Simulation summary

CsRbGa2S4 (C2, no. 5) / SCAN (remark: doubtful: it includes the strain energy of another functional's geometry) / excess enthalpy over a mechanical mixture of C2/c CsGaS2 and C2/c RbGaS2 3.584 meV atom⁻¹
Cs3RbGa4S8 (C2) / WC (remark: doubtful: it includes the strain energy of another functional's geometry) / excess enthalpy over a mechanical mixture of C2/c CsGaS2 and C2/c RbGaS2 1.292 meV atom⁻¹